formula	case	method	remark	electronic energy of the doublet relative to the quartet [eV]
gaseous VO(OiPr)⁻	quartet, anion of: isopropoxooxovanadium	PBE0-D3(BJ)//ωB97X-D3(BJ)	the doublet is spin-contaminated, so the true gap may differ much	0.47